Simulation summary

RPBE//rev-vdW-DF2 run on CH₃OH* dissociating to CH₃* + OH* on Ir(211) carrying 1.6 preadsorbed (Cp) per square nanometre, 1.82 nm² cell (remark: not checked against measurements) finished: reaction energy (each species adsorbed separately) = -1.07 eV
harmonic transition-state theory on optB88-vdW//rev-vdW-DF2 run on elementary step Ni(CH₂CHCH₂)* + H* → Ni* + CH₃CHCH₂* on Ni₂Al₃(101̄1) with Al termination (remark: the same calculation in rev-vdW-DF2 missed its lab check on barriers; the surface itself rearranges; the saddle is only one stage's, and another may be higher; a lower minimum than the products' lies just after the saddle; DFT didn't follow the whole path) finished: log10 of the backward rate constant in s⁻¹ (300 °C, per site at unit coverages) = 2.4
DFT-r2SCAN run on rutile GeO₂, vacant Ge site, net spin 1 μB at charge -1 and 2 μB at charge -2, in a metastable form at charge -1 (remark: may be a broken-symmetry spin state; this method missed its lab check) finished: transition level above valence band (-1/-2) = 0.53 eV, transition level below conduction band (-1/-2) = 1.97 eV
DFT-r2SCAN run on iridium interstitial in amorphous Zr₂Al₂O₇, charge +2, Fermi level at mid-gap, mean over cells' lowest sites (remark: not checked against measurements; a learned potential made the glass) finished: solution energy (against bulk Ir) = 3.56 eV, solution energy (against a free Ir atom) = -3.54 eV
HSE06 ΔSCF on r2SCAN geometries run on wurtzite AlN (P63mc), Sc on Al's site next to Y on Al's site, charge 0, atom: N with 2 Al at 1.84 Å, 1 Sc at 2.04 Å and 1 Y at 2.16 Å, 2.0 Å from the defect (remark: such values missed their lab check) finished: core-level N 1s binding-energy shift (relative to the perfect crystal) = -0.74 eV
DFT-HSE06 run on interstitial O in amorphous In-Ga-Zn oxide (In:Ga:Zn = 4:1:1), at a site where it rests at charge 0 as a peroxide ion, with O bonded to Ga at 2.00 Å, In at 2.26 Å, Zn at 2.30 Å, and O bonded to Zn at 1.99 Å, Ga at 2.03 Å, In at 2.28 Å (remark: a learned potential made the glass; not checked against measurements, and a related check on crystals missed; the RPA puts such levels lower in energy; one site in one model; includes a lasting rearrangement of the glass) finished: transition level below conduction band (0/-2) = 1.04 eV
DFT-PBEsol run on β-Si3N4(0001) with 6.0 NH2 and 6.0 NH per nm², band of the antisymmetric N-H stretch of weakly hydrogen-bonded NH2 bonded to Si (one mode per cell) at the reacting site before the step N-H* + B2H6 → N-B2H5* + H2, 1.5 nm² cell (remark: such values missed their lab check in r2SCAN+rVV10) finished: harmonic wavenumber = 3509 cm-1
DFT-r2SCAN run on amorphous 1:1:4 indium-gallium-zinc oxide, O atom (bonded to 1 In, 1 Ga and 2 Zn at 1.84 to 2.19 Å), defect-free, quenched sample 5 (remark: such values missed their lab check; a learned potential made the glass) finished: quadrupole coupling C_Q of ¹⁷O = 1.53 MHz, field-gradient asymmetry η = 0.65
DFT-HSE06 run on 3C-SiC, defect pair of a B-for-Si substitution and a B-for-Si substitution, 3C polytype, charge -1, spin 1/2, about Cs symmetry, nucleus: B with 4 C at 1.67 to 1.79 Å, part of the defect, 1.67 Å from the atom with the most spin finished: quadrupole coupling eQVzz/h of ¹¹B = -0.54 MHz, field-gradient asymmetry η = 0.69, net spin on the atom (in its Voronoi cell) = -0.006 electrons, net s spin on the atom (in its PAW sphere) = -0.004 electrons, net p spin on the atom (in its PAW sphere) = -0.011 electrons
DFT-HSE06 run on ordered Hf₀.₅Zr₀.₅O₂ (Pc, #7), W-for-Hf substitution, polar orthorhombic phase, Hf and Zr in alternate (001) planes, charge -2, spin 1, about C1 symmetry, nucleus: Zr with 7 O at 2.06 to 2.33 Å and 1 W at 2.87 Å, 2.87 Å from the atom with the most spin (remark: hardly checked against measurements for such a metal; this charge is never the stable one; the isotropic part is numerically unsure by about 3 MHz; the isotropic part lacks core polarization) finished: principal ⁹¹Zr hyperfine value (smallest in size) = -0.66 MHz, principal ⁹¹Zr hyperfine value (middle in size) = -2.48 MHz, principal ⁹¹Zr hyperfine value (largest in size) = 4.41 MHz
r2SCAN+rVV10 run on monoclinic ZrO₂, space group P21/c, doped with scandium (12.5% of cation sites) and containing 3.12% compensating oxygen vacancies, clamped to the polar phase's (001) plane at 0% biaxial strain, in its own lowest orientation, one quasi-random Zr28Sc4O62 cell finished: mean Born effective charge of Sc = 3.91 e, mean Born effective charge of Zr = 5.23 e, mean Born effective charge of O = -2.62 e
PBE0-D3(BJ)/SMD//B3LYP-D4 run on aqueous cleavage of the Si-O bond of Si(OH)F2-OH by F⁻ with NH4⁺, 3 further explicit waters, etchant at 1 mol/L, its parts already together, an alternative to the lowest path found, associative path (remark: this method missed its lab check) finished: Gibbs energy barrier at 25 °C (largest rise from the reactants or any minimum reached first) = 60.7 kJ/mol
DFT-r2SCAN run on wurtzite GaN (P6₃mc, #186), defect pair of a B-for-Ga substitution and a Li-for-Ga substitution, charge -1, C1 symmetry, local vibrational mode: the 7th highest of 9, in a phonon gap (remark: its lab check passed, but had no case like this) finished: isotope shift of the harmonic wavenumber (⁶Li in place of ⁷Li at the defect's Li) = 7.2 cm-1
DFT-r2SCAN run on amorphous Ga-Zn mixed oxide with a molar Ga-to-Zn ratio of 1:1, Ga atom (bonded to 4 O; 3.68 Å from the defect) at interstitial H (charge -1; as a hydroxyl; nearest metals Ga at 2.5 Å, Zn at 2.6 Å, Zn at 2.7 Å, Ga at 2.7 Å and Ga at 3.6 Å) (remark: such values missed their lab check; a learned potential made the glass; metals trap two of the electrons; includes a lasting rearrangement of the glass; the sign means little, as η is near 1) finished: quadrupole coupling C_Q of ⁷¹Ga = 9.9 MHz, field-gradient asymmetry η = 0.91
DFT-r2SCAN run on sapphire (Al₂O₃), defect pair of a Ga-for-Al substitution and a Hf-for-Al substitution, charge +1, atom: O with 2 Al at 1.87 to 1.88 Å, 1 Ga at 2.11 Å and 1 Hf at 2.11 Å, 2.1 Å from the defect finished: Bader charge of O (ground state) = -1.53 e, change in the Bader charge of O (from the perfect crystal) = 0.15 e
ωB97M-V/SMD//B3LYP-D4 with no outer waters run on [Hf(C₅H₇O₂)₂(OH)₂(H₂O)]⁰(aq), pentagonal bipyramidal, singlet, ligand bound by 4 carbonyl O; ligand, in any protonation state: acetylacetonate finished: HOMO energy = -8.939 eV, LUMO energy (may be a diffuse state) = 0.478 eV, continuum solvation energy = -97.1 kJ/mol, dipole moment = 8.01 D
r2SCAN+rVV10 run on hydroxylated α-cristobalite SiO₂(101) (single silanols, 4.9 OH/nm²), band of the O-H stretch of hydrogen-bonded OH bonded to Si (one mode per cell) at the reacting site before the step O-MoCl4* + SiH4 → O-MoHCl3* + SiH3Cl (earlier: MoCl5 binds at O-H and loses Cl as HCl), 1.6 nm² cell (remark: such values missed their lab check in r2SCAN+rVV10) finished: harmonic wavenumber = 3635 cm-1, harmonic wavenumber with D in place of H = 2649 cm-1
ωB97X-D3(BJ) run on the gas-phase abstraction Cu(acac)2 + CH3 → Cu(CH3C(O)CHC(CH2)O)(acac) + CH4, acac: acetylacetonate finished: reaction entropy at 298 K and 1 bar = -3.3 J/(mol K)
ωB97X-D3(BJ) run on product complex (PC) for the abstraction Ga(CH₃)₃(g) + O(g) → Ga(CH₂)(CH₃)₂(g) + OH(g), triplet finished: C-H distance (bond that the reaction breaks) = 3.17 Å, C-H Mayer bond order (bond that the reaction breaks) = 0.00, O-H distance (bond that the reaction forms) = 0.96 Å, O-H Mayer bond order (bond that the reaction forms) = 0.95
rev-vdW-DF2//r2SCAN+rVV10 run on m-ZrO₂(1̄11) carrying 2.3 terminal OH/nm², 2.3 bridging OH/nm² and 2.3 H₂O/nm², reaction O-H* + Sn(NMe2)4 → O-Sn(NMe2)3* + HNMe2 (first ligand exchange), 1.33 nm² cell (remark: r2SCAN+rVV10 missed its lab check on barriers; a barrierless path may exist; a lower path may exist; the path ends above the lowest product, and the step's own rise may be far lower) finished: overall barrier (largest rise from any state to a later one, desorption included) = 0.90 eV
ωB97M-V//ωB97X-D3(BJ) run on gas-phase abstraction Co(EtCp)2 + CH3 → Co(cyclo[C(CHCH3)CHCHCHCH])(EtCp) + CH4 finished: Eckart tunneling factor at the highest transition state (100 °C) = 4.8, Eckart tunneling factor at the highest transition state (200 °C) = 2.6, Eckart tunneling factor at the highest transition state (300 °C) = 1.9, Eckart tunneling factor at the highest transition state (400 °C) = 1.6
HISS run on defect complex of N_O and H near the interface of amorphous HfO₂ on amorphous In₂O₃, 2.3 Å into the amorphous In2O3 from interface 1 (remark: one site in one model; the passivant doesn't stay bonded at the defect; its depth differs with its charge; not checked against measurements) finished: binding energy (positive if bound) relative to a free H atom (charge 0 before and after) = 4.68 eV
r2SCAN+rVV10 run on Cl-adsorbed Au(111) (θ = 13.7 Cl/nm², initially adsorbate-free surface), 0.87 nm² cell (remark: a rebuilt layer, which a real surface needn't reach) finished: number of broken back bonds in the cell = 17
DFT-HSE06 run on N_O+F near the a-SiO₂/a-InGaZnO₄ interface (model 2), 3.5 Å into the amorphous InGaZnO4 from interface 1 (remark: one site in one model; one charge is only metastable; the glass itself may hold the carrier; includes a wider rearrangement of the stack; an unsure charge correction; this method missed its lab check) finished: transition level above valence band of amorphous InGaZnO4 (+5/+4) = -0.36 eV, transition level above valence band of amorphous InGaZnO4 (+4/+3) = 3.16 eV